Calculated properties

Si₂H₆* → 2 SiH₃* on acac-precovered Ru(0001) (2.5 acac/nm²) (1.59 nm² cell, acac: acetylacetonate) was studied in RPBE//rev-vdW-DF2 (remark: not checked against measurements; an adsorbate has partly split; an adsorbed state may be short-lived; it may split as it lands), where its reaction energy at infinite separation of the adsorbed species equals -0.16 eV. Within HSE06 ΔSCF on r2SCAN geometries, a Ga atom (with a share of the trapped electrons; neighbours O at 1.88, 1.93 and 1.96 Å; nearest metal Zn at 2.65 Å; 1.74 Å from the defect) at an O vacancy holding one H (charge -1; as H on metal; the missing O was bonded to 1 In, 1 Ga and 1 Zn; nearest metals Zn at 1.7 Å, Ga at 1.7 Å, In at 2.3 Å, In at 2.8 Å and Zn at 3.2 Å) in amorphous 2:1:3 indium-gallium-zinc oxide (remark: not checked against measurements; a learned potential made the glass; it may ionize in a larger cell; metals trap two of the electrons, and in HSE06 such forms are almost never as stable as charge +1; without the cell's charged background, about 0.2 eV higher per unit of positive charge) is found to have a Ga 2p BE shift vs. mean Ga BE of the defect-free film of -0.96 eV. A Ga atom (bonded to 6 O; 3.83 Å from the defect) at an O vacancy holding one H (charge -1; as H on metal; the missing O was bonded to 2 Ga; nearest metals Ga at 1.9 Å, Ga at 2.3 Å, Zn at 2.6 Å, Ga at 2.9 Å and Zn at 3.0 Å) in amorphous 1:4:1 indium-gallium-zinc oxide was studied in HSE06 on r2SCAN geometries (remark: such values missed their lab check; a learned potential made the glass; metals trap two of the electrons, and in HSE06 such forms are almost never as stable as charge +1; the sign means little, as η is near 1), where its C_Q(⁷¹Ga) equals -14.9 MHz. Within r2SCAN with semicore states, an O atom (bonded to 3 In and 1 Ga at 1.88 to 2.30 Å) in amorphous ternary oxide containing indium and gallium in a mole ratio of 3 to 1 (quenched sample no. 8, free of defects) (remark: such values missed their lab check; a learned potential made the glass) is found to have a C_Q (e²qQ/h) of ¹⁷O of -2.37 MHz.